Computed values

Crystal, System, Functional, Remark, log10 of the uptake rate ratio of Ru(0001) to SiOCH at 250 °C, log10 of the uptake rate ratio of Ru(0001) to SiOCH at 350 °C
bare Ru(0001) against SiOCH (modelled by methylated amorphous SiO2 with 2.8 Si-CH3 and 1.4 OH per nm²), "initial uptake of (2,4-dimethylpentadienyl)(ethylcyclopentadienyl)ruthenium after the inhibitor trimethoxy(propyl)silane (100 Pa; a full layer wherever it stays), precursor at 10 Pa", transition-state theory on rev-vdW-DF2//r2SCAN+rVV10 (no better than guessing on published processes), "this method missed its lab check on sticking probabilities; first steps on ideal surfaces, not a film's selectivity; one patch of a glass that a learned potential made; the slab may have a lower form; this approach missed its lab check on selectivity; uptake on Ru(0001) may be too high; uptake on SiOCH may be too low", -6.0, -5.2